low-pressure Mg3BN3, Ga in an interstitial position / the study of a defect (r2SCAN, against HSE06's band edges) / energy of formation of the defect with the Fermi energy at the gap centre, in the growth limit that favours it: 2.32 eV / formation energy of the interstitial with the Fermi level at midgap, referenced to the pure element: 2.32 eV
Ag2HfTe3 [C2/m] / r2SCAN+rVV10 / volume per atom: 27.6 A^3/atom
Li2Ti2Sb2O [I4/mmm] / r2SCAN+rVV10 / bulk elastic modulus: 61 GPa
scheelite-type BaWO4 (0 0 1) surface / RPBE / RPBE-calculated hydrogen adsorption energy ΔE_H*: 1.61 eV
ordered CdTe0.8S0.2 [No. 156] / r2SCAN+rVV10 / bulk elastic modulus: 45 GPa
Zr2NiGe [No. 11] / r2SCAN / bulk elastic modulus: 140 GPa
Mg2Ga2Se4S [No. 164] / HSE06 / calculated energy gap: 1.63 eV
zircon-type YAsO4 [I41/amd] / r2SCAN / magnetization M: 0.00 μB/atom
Ag8MgZn15B8O32 [I-4] / r2SCANh / magnetization M: 0.00 μB/atom
Ba2O (1 0 1) surface [No. 129] / RPBE / RPBE-calculated chlorine adsorption energy ΔE_Cl*: -2.98 eV
CuNb3O8 [No. 14] / r2SCAN / bulk elastic modulus: 141 GPa
YAg3Te3 [No. 148] / r2SCAN / magnetization M: 0.00 μB/atom
Ti7NbN8 [No. 225] / r2SCAN / formation energy: -1.84 eV per atom
wurtzite GaN [No. 186], Mg in an interstitial position / a hydrogen-like model (on r2SCAN's band mass) (remark: a hydrogen-like estimate) / donor energy level below the bottom of the conduction band: 0.03 eV / energy separation between the deepest defect level and the nearest band edge: 0.11 eV
Er2(SeO3)3 [No. 2] / r2SCAN / formation energy: -2.06 eV per atom
Ag2MgSiS4 [No. 121] / HSE06+D3 / volume per atom: 20.9 A^3/atom